{"formula": "Cr–Fe pair (neutral atoms, isolated)", "case": "lowest electronic state found, head-on collision, vs. center-of-mass energy", "xc": "scalar-relativistic ωB97M-V", "remark": "not checked against measurements", "r_min at 1000 eV [Å]": 0.510, "r_min at 3000 eV [Å]": 0.3499}
{"formula": "Zr–Hg pair (neutral atoms, isolated)", "case": "lowest electronic state found, head-on collision, vs. center-of-mass energy", "xc": "scalar-relativistic PBE0", "remark": "not checked against measurements", "r_min at 1000 eV [Å]": 0.732, "r_min at 3000 eV [Å]": 0.532}
{"formula": "Na–Ag pair (neutral atoms, isolated)", "case": "lowest electronic state found, head-on collision, vs. center-of-mass energy", "xc": "scalar-relativistic r²SCAN", "remark": "not checked against measurements", "r_min at 1 eV [Å]": 1.857, "r_min at 3 eV [Å]": 1.713, "r_min at 10 eV [Å]": 1.482, "r_min at 30 eV [Å]": 1.244, "r_min at 100 eV [Å]": 0.976, "r_min at 300 eV [Å]": 0.727}
{"formula": "Cr–Bi pair (neutral atoms, isolated)", "case": "lowest electronic state found, head-on collision, vs. center-of-mass energy", "xc": "scalar-relativistic LDA", "remark": "not checked against measurements", "r_min at 300 eV [Å]": 0.900, "r_min at 1000 eV [Å]": 0.658, "r_min at 3000 eV [Å]": 0.4747}
{"formula": "V–Tl pair (neutral atoms, isolated)", "case": "lowest electronic state found, head-on collision, vs. center-of-mass energy", "xc": "scalar-relativistic r²SCAN", "remark": "not checked against measurements", "r_min at 300 eV [Å]": 0.886, "r_min at 1000 eV [Å]": 0.651, "r_min at 3000 eV [Å]": 0.4661}
{"formula": "F–Br pair (neutral atoms, isolated)", "case": "lowest electronic state found, head-on collision, vs. center-of-mass energy", "xc": "scalar-relativistic r²SCAN", "remark": "not checked against measurements", "r_min at 1000 eV [Å]": 0.4297, "r_min at 3000 eV [Å]": 0.2806}
{"formula": "an isolated pair of neutral Zr and Lu atoms", "case": "lowest electronic state found, head-on collision, by centre-of-mass energy", "xc": "scalar-relativistic MP2", "remark": "not checked against measurements; far from CCSD(T), as second order isn't enough", "r_min at 10 eV [Å]": 1.636, "r_min at 30 eV [Å]": 1.420}
{"formula": "Be–Co pair (neutral atoms, isolated)", "case": "lowest electronic state found, head-on collision, vs. center-of-mass energy", "xc": "scalar-relativistic LDA", "remark": "not checked against measurements", "r_min at 1 eV [Å]": 1.290, "r_min at 3 eV [Å]": 1.206, "r_min at 10 eV [Å]": 1.041, "r_min at 30 eV [Å]": 0.846, "r_min at 100 eV [Å]": 0.644, "r_min at 300 eV [Å]": 0.460}
{"formula": "Si–V pair (neutral atoms, isolated)", "case": "lowest electronic state found, head-on collision, vs. center-of-mass energy", "xc": "scalar-relativistic PBE0", "remark": "not checked against measurements", "r_min at 1000 eV [Å]": 0.4399, "r_min at 3000 eV [Å]": 0.2879}
{"formula": "S–I pair (neutral atoms, isolated)", "case": "lowest electronic state found, head-on collision, vs. center-of-mass energy", "xc": "scalar-relativistic CCSD(T)", "remark": "not checked against measurements", "r_min at 1000 eV [Å]": 0.584}
{"formula": "Si–P pair (neutral atoms, isolated)", "case": "lowest electronic state found, head-on collision, vs. center-of-mass energy", "xc": "scalar-relativistic MP2", "remark": "not checked against measurements", "r_min at 1 eV [Å]": 1.556, "r_min at 3 eV [Å]": 1.497, "r_min at 10 eV [Å]": 1.361, "r_min at 30 eV [Å]": 1.155, "r_min at 100 eV [Å]": 0.855, "r_min at 300 eV [Å]": 0.615}
{"formula": "Cr–Ta pair (neutral atoms, isolated)", "case": "lowest electronic state found, head-on collision, vs. center-of-mass energy", "xc": "scalar-relativistic r²SCAN", "remark": "not checked against measurements", "r_min at 300 eV [Å]": 0.833, "r_min at 1000 eV [Å]": 0.626, "r_min at 3000 eV [Å]": 0.452}